Computed values

## Cu₃AuZn in C2/c, monoclinic
HSE results
calculated band gap: 0.00 eV

## beta-MoSi₂ in P6₂22, hexagonal, +3% uniaxial deformation along [0001], cell otherwise fixed
DFT-LDA results
remark: doubtful: the gap is so narrow that the bands may be crossed or inverted
calculated smallest direct gap: 0.613 eV

## Zr₂PbP in P6₃/mmc, hexagonal, -1.5% biaxial strain parallel to (10-10)
BLYP results
calculated band gap: 0.00 eV

## Si2H7NS in Cc, +1.5% biaxial strain in the (001) plane, other dimensions held
SCAN results
electron effective mass: 0.59 electron masses

## CdMnSe₂ in R3m, rhombohedral
SevenNet-0+D3(BJ) (machine-learned potential) results
remark: not the ground state
elastic constant C44: 9.39 GPa
Poisson's ratio (Hill average): 0.405
longitudinal speed of sound in a polycrystal: 3.591 km/s
transverse speed of sound in a polycrystal: 1.434 km/s
elastic Debye temperature: 161.7 K

## Lu₂In₂SeS₅ in Cm, monoclinic
rev-vdW-DF2 results
formation energy: -1.33 eV per atom

## TiCoNiZn in F-43m
HSE results
lowest optical phonon at the zone centre (negative if imaginary): 196.0 cm⁻¹

## EuSnSeTe in I-4m2, tetragonal
r²SCAN results
remark: doubtful: it includes the strain energy of another functional's geometry
formation energy: -1.21 eV per atom

## NbReTe₄ in Pmmn, orthorhombic
rev-vdW-DF2 results
volume: 25.7 Å³ per atom

## Sb₄Te₃ in R-3m, rhombohedral, (0001) in-plane biaxial strain of -2.25%, no out-of-plane cell relaxation
r2SCAN+D3(BJ) results
mean distance to the nearest neighbour: 2.972 Å
shortest distance from Te to its first shell of neighbours: 2.971 Å
longest distance from Te to its first shell of neighbours: 3.136 Å

## Fe7Co9 in I4/mmm
EAM (force field) results
bulk modulus: 148 GPa

## CoRh₄Ni₂Cu in P4mm, tetragonal
r²SCAN results
remark: doubtful
bulk modulus: 218 GPa